The V_S (q = 0) defect in orthorhombic ZrSSe [Imma] (24-atom supercell, referenced to the pure elements) was studied in DFT (r2SCAN), where its formation energy equals 3.40 eV.
tetragonal NbWCr₂N₂ (100) [P4/nmm] (9.0 Å thick film) was studied in DFT (PBE) (remark: doubtful), where its work function equals 4.20 eV.
A sheet of GeSb2Te4 [R3m] (2 layers) was studied in DFT-LDA (remark: doubtful), where its work function equals 5.38 eV.
cubic CsPbBr₃ was studied in DFT (r2SCAN), where its electron effective mass equals 0.23 electron masses.
Within r2SCAN+rVV10, monoclinic SnGe₄SeTe₄ [Cm] is found to have a lattice constant a of 7.239 Å, a lattice constant b of 4.178 Å and a lattice constant c of 18.25 Å.
Within DFT (PBEsol), monoclinic ScInAlGaO₆ [Cm] is found to have a density of 4.956 g/cm³, a mean distance to the nearest neighbour of 1.867 Å, a lattice constant a of 12.85 Å, a lattice constant b of 3.169 Å, a lattice constant c of 5.927 Å and a β of the conventional cell of 101.9 °.
bcc Fe (001) (21.3 Å thick film) was studied in PET-OMat-S (machine-learned potential), where its surface energy equals 2.67 J/m². When Fe (Im-3m) is measured, the mean surface energy is 2.1 J/m² (generally measured just below the melting point).
Within DFT (r2SCAN), the (010) surface of V2HfTa2C5 [Immm] (6.6 Å film) is found to have a density of states within about 0.2 eV of the Fermi level of 0.309 states/eV per atom.